First-principles data

Calculations on LaOTeS2 (space group P4/nmm) with DFT (r2SCAN) yield a Te 5s electron count per atom (filled states) of 1.9, an occupied Te 5s band center relative to the Fermi level of -11.83 eV, a Te 5p electron count per atom (filled states) of 3.1, an occupied Te 5p band center relative to the Fermi level of -3.98 eV, a S 3p electron count per atom (filled states) of 4.5 and an occupied S 3p band center relative to the Fermi level of -3.09 eV.
With r2SCAN+U, we obtain for cesium cobalt molybdenum oxide (CsCoMo2O8) (space group C2/m) an energy separation between the two highest valence bands of 0.09 eV.